Simulation summary

We ran DFT (PBEsol) on CaZn2PCl3 (Pm) and found that its ΔE_f is -1.2 eV per atom.

We ran PET-MAD-S 1.6 (machine-learned potential) on BaLaPd2Ga2 (P-3m1) and found that its ΔE_f is -0.8 eV per atom.

When V3Pt5 (Amm2) is calculated with HSE06 hybrid DFT, the ΔE_f is -0.6 eV per atom.

When Li3AuSe2 (R-3c) is calculated with WC (remark: doubtful: it includes the strain energy of another functional's geometry), the ΔE_f is -0.9 eV per atom.

We ran DFT (PBEsol) on Sc3PdN (I4/mcm) and found that its ΔE_f is -1.2 eV per atom.

When CoAl2 (Fm-3m) is calculated with RPA@r2SCAN, the ΔE_f is -0.2 eV per atom.

When Ge3Se5O (P1) is calculated with r2SCAN meta-GGA, the ΔE_f is -0.4 eV per atom.

When Ga2SeS (Pmn2_1) is calculated with r2SCAN meta-GGA, the ΔE_f is -0.7 eV per atom.

When CdTlAs3O6 (R3) is calculated with vdW-DF, the ΔE_f is -1.1 eV per atom.

When Hf4NiSi (I422) is calculated with MS-PBEl (remark: doubtful: it includes the strain energy of another functional's geometry), the ΔE_f is -0.5 eV per atom.

We ran r2SCAN-L on ZrTa2AlC2 (P6_3mc) (remark: doubtful: it includes the strain energy of another functional's geometry) and found that its ΔE_f is -0.7 eV per atom.

We ran HSE06 hybrid DFT on MoRhAl (I4mm) and found that its ΔE_f is -0.6 eV per atom.